Crystal  Symmetry  Case  Functional  Remark  Result
bixbyite In2O3  Ia-3  interstitial As, charge +3, no free-carrier scattering  r²SCAN + T-matrix and Boltzmann transport  this method missed its lab check on dopants that give free carriers; the defect's scattering is probably a little low; rough, as an atom is too loosely held to be harmonic  lattice thermal conductivity (LTC) with 1 × 10^17 defects/cm^3 at T = 300 K 13.4 W m-1 K-1; κL at 300 K with 1 × 10¹⁸ defects/cm³ 12.8 W m-1 K-1; phonon thermal conductivity at 300 K and a defect density of 1 × 10¹⁹ cm⁻³ 10.3 W m-1 K-1; κ_latt(300 K) at a defect concentration of 1×10²⁰ cm⁻³ 5.13 W m-1 K-1
w-InN  -  point defect Al_{In}, neutral, 1e20 defects/cm³, averaged over directions  r²SCAN + T-matrix and Boltzmann transport  this method missed its lab check  κL (300 K, defect mass perturbation only) 71.3 W m-1 K-1; lattice thermal conductivity κL at 300 K including only the force-constant perturbation of the defect 83.6 W m-1 K-1
wurtzite ZnO  P63mc  Ta on Zn's site, charge +3, no free-carrier scattering, 1e20 defects/cm³, averaged over directions  HSE06 (partly with r²SCAN force constants) + T-matrix and Boltzmann transport  the same calculation in r2SCAN missed its lab check on dopants that give free carriers; the defect's scattering is probably a little low  lattice thermal conductivity κL at 300 K including only the force-constant perturbation of the defect 26.5 W m-1 K-1
diamond cubic Si  Fd-3m  Fe on Si's site, charge -1, 1 unpaired electron, no free-carrier scattering  HSE06 (partly with r²SCAN force constants) + T-matrix and Boltzmann transport  the same calculation in r2SCAN missed its lab check on dopants that give free carriers; leaves out scattering by the defect's spin or reorientation; rough, as it's largely extrapolated to long waves; rough, as its electronic state depends on the k-points  kL (300 K, defect conc. 1e21 cm⁻³) 11.7 W m-1 K-1
ZnInGaO4  R3m, #160  point defect S_{O}, ordered model, (1 Ga + 3 Zn)-coordinated O site, neutral, 1e20 defects/cm³, averaged over directions  HSE06 (partly with r²SCAN force constants) + T-matrix and Boltzmann transport  the same calculation in r2SCAN missed its lab check; the real, disordered material conducts heat much less well  phonon thermal conductivity kph at 300 K for a Casimir length of 20 nm 5.28 W m-1 K-1; phonon thermal conductivity kph at 300 K for a Casimir length of 100 nm 9.04 W m-1 K-1; phonon thermal conductivity kph at 300 K for a Casimir length of 1000 nm 15.3 W m-1 K-1
3C-GaP  -  point defect N_{P}, neutral  HSE06 (partly with r²SCAN force constants) + T-matrix and Boltzmann transport  the same calculation in r2SCAN missed its lab check  lattice thermal conductivity (LTC) with 1 × 10^17 defects/cm^3 at T = 300 K 114 W m-1 K-1; κL at 300 K with 1 × 10¹⁸ defects/cm³ 113 W m-1 K-1; phonon thermal conductivity at 300 K and a defect density of 1 × 10¹⁹ cm⁻³ 109 W m-1 K-1; κ_latt(300 K) at a defect concentration of 1×10²⁰ cm⁻³ 84.7 W m-1 K-1; kL (300 K, defect conc. 1e21 cm⁻³) 41.7 W m-1 K-1
4H-SiC  -  point defect Ge_{C}, 4H polytype, hexagonal (h) C site, neutral, 1e20 defects/cm³, averaged over directions  PBEsol (partly with r²SCAN force constants) + T-matrix and Boltzmann transport  the same calculation in r2SCAN missed its lab check  phonon thermal conductivity kph at 300 K for a Casimir length of 20 nm 24.1 W m-1 K-1; phonon thermal conductivity kph at 300 K for a Casimir length of 100 nm 49.8 W m-1 K-1; phonon thermal conductivity kph at 300 K for a Casimir length of 1000 nm 84.7 W m-1 K-1
α-Ga2O3  R-3c, #167  point defect Fe_{Ga}, neutral, 5 unpaired electrons, 1e20 defects/cm³, averaged over directions  HSE06 (partly with r²SCAN force constants) + T-matrix and Boltzmann transport  the same calculation in r2SCAN missed its lab check; leaves out scattering by the defect's spin or reorientation  phonon thermal conductivity kph at 300 K for a Casimir length of 20 nm 5.68 W m-1 K-1; phonon thermal conductivity kph at 300 K for a Casimir length of 100 nm 8.64 W m-1 K-1; phonon thermal conductivity kph at 300 K for a Casimir length of 1000 nm 12.5 W m-1 K-1
α-Al2O3  -  point defect Fe_{Al}, neutral, 5 unpaired electrons, 1e20 defects/cm³, averaged over directions  PBEsol (partly with r²SCAN force constants) + T-matrix and Boltzmann transport  the same calculation in r2SCAN missed its lab check; leaves out scattering by the defect's spin or reorientation  phonon thermal conductivity kph at 300 K for a Casimir length of 20 nm 11.5 W m-1 K-1; phonon thermal conductivity kph at 300 K for a Casimir length of 100 nm 18.3 W m-1 K-1; phonon thermal conductivity kph at 300 K for a Casimir length of 1000 nm 26.7 W m-1 K-1
zinc blende BP  F-43m, #216  point defect C_{i}, charge +1, 1 unpaired electron, no free-carrier scattering, 1e20 defects/cm³  PBEsol (partly with r²SCAN force constants) + T-matrix and Boltzmann transport  the same calculation in r2SCAN missed its lab check on dopants that give free carriers; leaves out scattering by the defect's spin or reorientation; from a small supercell, whose images affect the defect strongly  lattice thermal conductivity at 300 K with defect scattering from force-constant changes only (defect mass neglected) 192 W m-1 K-1
cubic BAs  F-43m, #216  point defect F_{As}, charge -1, 1 unpaired electron, F relaxed off the site, no free-carrier scattering  HSE06 (partly with r²SCAN force constants) + T-matrix and Boltzmann transport  the same calculation in r2SCAN missed its lab check on dopants that give free carriers; leaves out scattering by the defect's spin or reorientation; rough, as it's largely extrapolated to long waves  kL (300 K, defect conc. 1e21 cm⁻³) 36.9 W m-1 K-1
zinc blende Ge0.5Si0.5  -  point defect Be_{Ge}, ordered model, charge -2, no free-carrier scattering, 1e20 defects/cm³  HSE06 (partly with r²SCAN force constants) + T-matrix and Boltzmann transport  the same calculation in r2SCAN missed its lab check on dopants that give free carriers; from a small supercell, whose images affect the defect strongly; the real, disordered material conducts heat much less well  phonon thermal conductivity kph at 300 K for a Casimir length of 20 nm 8.69 W m-1 K-1; phonon thermal conductivity kph at 300 K for a Casimir length of 100 nm 20.4 W m-1 K-1; phonon thermal conductivity kph at 300 K for a Casimir length of 1000 nm 45.0 W m-1 K-1
zinc-blende GaAs  F-43m  Y on Ga's site, neutral, 1e20 defects/cm³  r²SCAN + T-matrix and Boltzmann transport  this method missed its lab check  κL (300 K, defect mass perturbation only) 41.0 W m-1 K-1; lattice thermal conductivity κL at 300 K including only the force-constant perturbation of the defect 21.7 W m-1 K-1
BN  F-43m, #216  point defect H_{i}, charge +1, no free-carrier scattering, 1e20 defects/cm³  r²SCAN + T-matrix and Boltzmann transport  this method missed its lab check on dopants that give free carriers; the defect's scattering is probably a little low; rough, as an atom is too loosely held to be harmonic  lattice thermal conductivity at 300 K with defect scattering from force-constant changes only (defect mass neglected) 466 W m-1 K-1
hexagonal GaN  -  point defect B_{Ga}, neutral, averaged over directions  PBEsol (partly with r²SCAN force constants) + T-matrix and Boltzmann transport  the same calculation in r2SCAN missed its lab check; from a small supercell, whose images affect the defect strongly  lattice thermal conductivity (LTC) with 1 × 10^17 defects/cm^3 at T = 300 K 224 W m-1 K-1; κL at 300 K with 1 × 10¹⁸ defects/cm³ 222 W m-1 K-1; phonon thermal conductivity at 300 K and a defect density of 1 × 10¹⁹ cm⁻³ 208 W m-1 K-1; κ_latt(300 K) at a defect concentration of 1×10²⁰ cm⁻³ 146 W m-1 K-1; kL (300 K, defect conc. 1e21 cm⁻³) 63.5 W m-1 K-1
monoclinic HfO2  P21/c  Ti on Hf's site, neutral, 1e20 defects/cm³, averaged over directions  HSE06 (partly with r²SCAN force constants) + T-matrix and Boltzmann transport  the same calculation in r2SCAN missed its lab check; the host's anharmonic force constants fit less well than usual  phonon thermal conductivity kph at 300 K for a Casimir length of 20 nm 5.06 W m-1 K-1; phonon thermal conductivity kph at 300 K for a Casimir length of 100 nm 7.79 W m-1 K-1; phonon thermal conductivity kph at 300 K for a Casimir length of 1000 nm 10.8 W m-1 K-1
zinc blende InP  -  point defect Na_{In}, charge -2, no free-carrier scattering  PBEsol (partly with r²SCAN force constants) + T-matrix and Boltzmann transport  the same calculation in r2SCAN missed its lab check on dopants that give free carriers; the defect's scattering is probably a little low  lattice thermal conductivity (LTC) with 1 × 10^17 defects/cm^3 at T = 300 K 50.4 W m-1 K-1; κL at 300 K with 1 × 10¹⁸ defects/cm³ 45.7 W m-1 K-1; phonon thermal conductivity at 300 K and a defect density of 1 × 10¹⁹ cm⁻³ 30.7 W m-1 K-1; κ_latt(300 K) at a defect concentration of 1×10²⁰ cm⁻³ 15.3 W m-1 K-1; kL (300 K, defect conc. 1e21 cm⁻³) 5.88 W m-1 K-1
diamond (C)  -  Er on C's site, charge -1, no free-carrier scattering, 1e20 defects/cm³  r²SCAN + T-matrix and Boltzmann transport  this method missed its lab check on dopants that give free carriers  phonon thermal conductivity kph at 300 K for a Casimir length of 20 nm 58.8 W m-1 K-1; phonon thermal conductivity kph at 300 K for a Casimir length of 100 nm 148 W m-1 K-1; phonon thermal conductivity kph at 300 K for a Casimir length of 1000 nm 262 W m-1 K-1
bromellite (BeO)  -  vacant Be lattice site, charge -2, no free-carrier scattering, 1e20 defects/cm³, averaged over directions  r²SCAN + T-matrix and Boltzmann transport  this method missed its lab check on dopants that give free carriers; the defect's scattering is probably a little low; a lower structure may have been missed; this charge state may not be the stable one  phonon thermal conductivity kph at 300 K for a Casimir length of 20 nm 41.6 W m-1 K-1; phonon thermal conductivity kph at 300 K for a Casimir length of 100 nm 86.7 W m-1 K-1; phonon thermal conductivity kph at 300 K for a Casimir length of 1000 nm 140 W m-1 K-1
wurtzite AlN  P63mc, #186  point defect Gd_{Al}, neutral, 1e20 defects/cm³  HSE06 (partly with r²SCAN force constants) + T-matrix and Boltzmann transport  the same calculation in r2SCAN missed its lab check  300 K lattice thermal conductivity k⊥c 112 W m-1 K-1; κL ∥ c at 300 K 116 W m-1 K-1
rutile GeO2  -  point defect S_{O}, neutral, 1e20 defects/cm³  PBEsol (partly with r²SCAN force constants) + T-matrix and Boltzmann transport  the same calculation in r2SCAN missed its lab check  300 K lattice thermal conductivity k⊥c 29.5 W m-1 K-1; κL ∥ c at 300 K 49.4 W m-1 K-1
B3 AlSb  -  point defect B_{Al}, neutral  r²SCAN + T-matrix and Boltzmann transport  this method missed its lab check  lattice thermal conductivity (LTC) with 1 × 10^17 defects/cm^3 at T = 300 K 62.7 W m-1 K-1; κL at 300 K with 1 × 10¹⁸ defects/cm³ 61.8 W m-1 K-1; phonon thermal conductivity at 300 K and a defect density of 1 × 10¹⁹ cm⁻³ 54.9 W m-1 K-1; κ_latt(300 K) at a defect concentration of 1×10²⁰ cm⁻³ 35.1 W m-1 K-1; kL (300 K, defect conc. 1e21 cm⁻³) 16.2 W m-1 K-1
diamond-cubic Ge  Fd-3m, #227  point defect Ti_{Ge}, neutral  HSE06 (partly with r²SCAN force constants) + T-matrix and Boltzmann transport  the same calculation in r2SCAN missed its lab check; from a small supercell, whose images affect the defect strongly  lattice thermal conductivity (LTC) with 1 × 10^17 defects/cm^3 at T = 300 K 66.4 W m-1 K-1; κL at 300 K with 1 × 10¹⁸ defects/cm³ 65.3 W m-1 K-1; phonon thermal conductivity at 300 K and a defect density of 1 × 10¹⁹ cm⁻³ 57.7 W m-1 K-1; κ_latt(300 K) at a defect concentration of 1×10²⁰ cm⁻³ 36.7 W m-1 K-1; kL (300 K, defect conc. 1e21 cm⁻³) 14.7 W m-1 K-1
zinc-blende AlP  F-43m  interstitial Si, charge +2, no free-carrier scattering, 1e20 defects/cm³  HSE06 (partly with r²SCAN force constants) + T-matrix and Boltzmann transport  the same calculation in r2SCAN missed its lab check on dopants that give free carriers; the defect's scattering is probably a little low; rough, as an atom is too loosely held to be harmonic  phonon thermal conductivity kph at 300 K for a Casimir length of 20 nm 10.1 W m-1 K-1; phonon thermal conductivity kph at 300 K for a Casimir length of 100 nm 19.1 W m-1 K-1; phonon thermal conductivity kph at 300 K for a Casimir length of 1000 nm 28.7 W m-1 K-1
beta-Si3N4  -  point defect Li_{Si}, charge -3, no free-carrier scattering, 1e20 defects/cm³, averaged over directions  HSE06 (partly with r²SCAN force constants) + T-matrix and Boltzmann transport  the same calculation in r2SCAN missed its lab check on dopants that give free carriers; the defect's scattering is probably a little low; this method makes the pure crystal's conductivity far too high  lattice thermal conductivity κL at 300 K including only the force-constant perturbation of the defect 89.6 W m-1 K-1
MgO  Fm-3m, #225  point defect Zr_{Mg}, charge +2, no free-carrier scattering, 1e20 defects/cm³  PBEsol (partly with r²SCAN force constants) + T-matrix and Boltzmann transport  the same calculation in r2SCAN missed its lab check on dopants that give free carriers  κL (300 K, defect mass perturbation only) 44.8 W m-1 K-1